First-principles data

[r2SCAN] LuPt₂Si₂ in P4/nmm: ħω_p = 4.99 eV, root-mean-square Fermi velocity = 5.95 ×10⁵ m/s, ρλ = 12.4 ×10⁻¹⁶ Ω m², minimum plasma energy ħω_p = 4.32 eV, largest principal plasma frequency = 5.30 eV, resistivity scaling figure of merit ρλ for the best axis = 10.7 ×10⁻¹⁶ Ω m²